DFT results

AlN(101̄0) with all Al on-top sites singly occupied by NH₂ and all N on-top sites by H, band of the C-H stretch of CH2 bonded to C and N (the 2nd highest in wavenumber of 3 such; one mode per cell) at the reacting site after the step N-H* + Hf(NEtMe)4 → N-Hf(NEtMe)3* + HNEtMe, 0.9 nm² cell by r2SCAN+rVV10 (remark: noisy force constants; the product may have lower forms) → Cartesian spring constant between the bonded atoms along the internuclear axis 27.3 eV/Å²